First-principles data

1. Rh(111) (clean surface), surface Rh atom (bonded to 9 Rh, and to Cl of the adsorbate; 0.1 Å above the adsorbate-free surface's top heavy atom) beside intact adsorbed HCl, surface coverage 1.01 nm⁻²: r2SCAN ΔSCF on r2SCAN+rVV10 geometries (remark: at best metastable, as a reacted form is lower) Fermi-referenced Rh 3d5/2 XPS binding energy calibrated to a single measured peak 306.91 eV, Rh 3d5/2 chemical shift referenced to the substrate's own Rh 3d5/2 line -0.31 eV, initial-state term of ΔEB(Rh 3d5/2) relative to the substrate line -0.38 eV, final-state term of ΔEB(Rh 3d5/2) relative to the substrate peak 0.07 eV